Ba2Ag3Se2S2 [I4/mmm, No. 139] by DFT (PBEsol) → cell length a 4.779 angstrom, cell parameter along the c axis 18.89 angstrom, ρ 6.316 g/cm^3, average nearest-neighbour interatomic distance 2.717 angstrom, closest atom–atom distance 2.389 angstrom
NbMo3Al2C2 [P3m1, No. 156] by DFT (r2SCAN) → cell length a 3.037 angstrom, cell parameter along the c axis 13.57 angstrom
ZrTi4NbN6 [P3m1, No. 156] by DFT (r2SCAN) → cell length a 3.051 angstrom, cell parameter along the c axis 15.05 angstrom
Ba3NiSb2O9 [P-3m1, No. 164], substitutional Hf impurity at the Sb site (Hf(Sb)), 1 in 4 by DFT (r2SCAN) → cell length a 5.764 angstrom, cell parameter along the c axis 7.092 angstrom, average distance from the dopant site to its 6 nearest neighbors 2.079 angstrom, relative change in volume per atom 0.266 %
Ba2Ag4InSn3 [C222, No. 21], substitutional Al impurity at the Sn site (Al(Sn)) (5-fold site), 1 in 9 by DFT (r2SCAN) → cell length a 6.819 angstrom, cell length b 6.815 angstrom, cell parameter along the c axis 11.43 angstrom, average distance from the dopant site to its 5 nearest neighbors 2.632 angstrom, relative change in volume per atom -0.984 %
4Hb-TaSe2 [P6_3/mmc, No. 194], substitutional Y impurity at the Ta site (Y(Ta)) (site 2 of 2), 1 in 12 by r2SCAN+rVV10 → cell length a 3.520 angstrom, cell parameter along the c axis 25.23 angstrom, average distance from the dopant site to its 6 nearest neighbors 2.786 angstrom, relative change in volume per atom 2.755 %
IrCo2Ni [I-4m2, No. 119] by DFT (r2SCAN) → cell length a 3.642 angstrom, cell parameter along the c axis 7.142 angstrom
MgIn2Po4 [I-4, No. 82], substitutional Na impurity at the Mg site (Na(Mg)), 1 in 5 by DFT (r2SCAN) → cell length a 6.515 angstrom, cell parameter along the c axis 12.89 angstrom, average distance from the dopant site to its 4 nearest neighbors 3.104 angstrom, relative change in volume per atom 0.679 %
Pt3Ag7, (110)-oriented film, about 9 Å thick ({111} on the underlying cubic axes) by DFT (PBEsol) → cell length a 4.923 angstrom, cell length b 14.12 angstrom, average nearest-neighbour interatomic distance 2.763 angstrom, thickness between the outermost atoms 7.078 angstrom
Ti3MoCu2 [P4/mmm, No. 123] by DFT (r2SCAN) → cell length a 3.166 angstrom, cell parameter along the c axis 8.859 angstrom, ρ 6.854 g/cm^3, average nearest-neighbour interatomic distance 2.657 angstrom, closest atom–atom distance 2.641 angstrom
Mo2ReSe6 [Cm] by r2SCAN+D3(BJ) → cell length a 17.32 angstrom, cell length b 3.291 angstrom, cell parameter along the c axis 6.718 angstrom, ρ 7.705 g/cm^3, average nearest-neighbour interatomic distance 2.501 angstrom, β (conventional cell) 106.5 deg
LiMn3S4F2 [P-3m1, No. 164] by r2SCAN+rVV10 → cell length a 3.395 angstrom, cell parameter along the c axis 15.84 angstrom
NiAl2O4 [I4_1/amd, No. 141], substitutional P impurity at the Al site (P(Al)), 1 in 8 by DFT (PBEsol) → cell length a 5.711 angstrom, cell parameter along the c axis 8.003 angstrom, average distance from the dopant site to its 6 nearest neighbors 1.736 angstrom, relative change in volume per atom -0.654 %
Fe15Ni [Pm-3m, No. 221] by DFT (r2SCAN) → cell length a 5.721 angstrom
KCdFCl2 [P2_1/m, No. 11] by hybrid DFT (HSE06) → cell length a 7.382 angstrom, cell length b 3.996 angstrom, cell parameter along the c axis 9.747 angstrom, ρ 3.004 g/cm^3, average nearest-neighbour interatomic distance 2.434 angstrom, β (conventional cell) 111.8 deg
Zr3S2Se4 [C2/m, No. 12] by r2SCAN+D3(BJ) → cell length a 13.87 angstrom, cell length b 3.748 angstrom, cell parameter along the c axis 8.880 angstrom, ρ 4.872 g/cm^3, average nearest-neighbour interatomic distance 2.609 angstrom, β (conventional cell) 105.2 deg